## H2Ti6O13 (C2/m, #12), neutral V_{O} center (site 6 of 7), calculated in a cell of 42 atoms
HSE06 hybrid DFT results
calculated maximum bandgap in the neighbourhood of the Fermi energy: 2.689 eV
calculated highest occupied to lowest unoccupied eigenvalue gap: 1.776 eV

## Pt3TeS4Se (R3, #146), 2D form, 1-layer slab
SevenNet-l3i5 (machine-learned potential) results
remark: doubtful: it includes the strain energy of another functional's geometry
formation enthalpy: -0.33 eV atom⁻¹

## Ta5Nb6Pd (Immm), (001) surface, 6.9 Å film
DFT (PBEsol) results
WF: 4.72 eV

## double perovskite MgLa2GeO6, Bi_{Ge} center, site fraction 1/7
HSE06 hybrid DFT results
calculated maximum bandgap in the neighbourhood of the Fermi energy: 2.616 eV
calculated highest occupied to lowest unoccupied eigenvalue gap: 1.362 eV
total magnetic moment per cell: 1 Bohr magnetons
max. atomic spin moment ms: 0.196 Bohr magnetons

## Na3AgAu2C6 (C2/m, #12)
PET-OMat-S (machine-learned potential) results
bulk modulus B0: 46 GPa

## HfTa2MoC3 (R3m)
HSE06 hybrid DFT results
calculated band-gap energy: 0.00 eV

## Pt2AgSe4 (P2/m), P substituting for Se (next to 1 Ag and 3 Pt), 1 in 16
mBEEF results
calculated highest occupied to lowest unoccupied eigenvalue gap: 0.000 eV

## Ta4Ti3C7 (R3m, #160)
PET-MAD-S 1.6 (machine-learned potential) results
bulk modulus B0: 244 GPa

## ZrCu4Al8 (C2/m, #12), Cd_{Al} center (12-fold site), site fraction 1/16
r2SCAN meta-GGA results
mean density of states in a window of roughly ±0.4 eV centred on EF: 0.296 states/eV per atom

## DyCuOSe (P4/nmm), (101) surface, 3.5 Å film
DFT (PBEsol) results
remark: not the ground state
calculated band-gap energy: 0.00 eV

## Zn5Pb3Si4 (P-43m, #215)
r2SCAN meta-GGA results
remark: doubtful: the cell and its end members may not have kept one structure
mixing enthalpy with respect to Fm-3m Zn2Si and Fm-3m Pb2Si: 168.3 meV atom⁻¹

## TiNb2WAl12 (Cmm2, #35)
optB86b-vdW results
mean density of states in a window of roughly ±0.4 eV centred on EF: 0.215 states/eV per atom

## langasite-type Ba3Ga3Si2NbO14, Sb_{Si} center, site fraction 1/4
BLYP results
total magnetic moment per cell: 1 Bohr magnetons
max. atomic spin moment ms: 0.228 Bohr magnetons

## Ru3Ir(11-20) (P-6m2, #187), 8.1 Å thick layer
vdW-DF-cx results
calculated band-gap energy: 0.00 eV

## Hf2TeSe7 (Pm, #6)
PET-OMAD-S (machine-learned potential) results
polycrystalline transverse sound velocity: 2.188 km/s
Debye temperature from elastic constants: 247.1 K

## Ir4Rh5Ni(110) (P4/mmm, #123), 5.7 Å thick layer
MACE-MPA-0 (machine-learned potential) results
surface energy per unit area: 2.51 J/m²